Computed values

LAK run on Sn₄OF₆ (space group P2₁2₁2₁), (010) facet, 10.7 Å thick finished: E_vac − E_CBM = 2.22 eV
DFT (r2SCAN) run on Ba₂CaWO₆ (space group C2/m), (010) facet, 8.8 Å thick finished: E_vac − E_CBM = 2.67 eV
DFT-LDA run on Mo₂S₂SeTe (space group Cm), sheet, number of layers: 2 (remark: doubtful) finished: E_vac − E_CBM = 4.99 eV
DFT (PBEsol) run on Ba2MgSO6 (space group Fm-3m), (110) surface, 5.5 Å film finished: E_vac − E_CBM = 3.31 eV
DFT (r2SCAN) run on BaAg₂SiSe₂Te₂ (space group Fmm2), (110) facet, 3.6 Å thick finished: E_vac − E_CBM = 3.39 eV
HISS run on KNaTeBr₆ (space group P312), (112̄0) facet, 11.0 Å thick finished: E_vac − E_CBM = 4.98 eV
hybrid DFT (HSE06) run on Cd₃Zn₂SeTe₄ (space group R3m), (112̄0) facet, 6.6 Å thick finished: E_vac − E_CBM = 3.50 eV
r2SCAN+rVV10 run on Cu₂CrS₄, Au at the Cu position in a sheet, 1-in-8 replacement finished: E_vac − E_CBM = 5.13 eV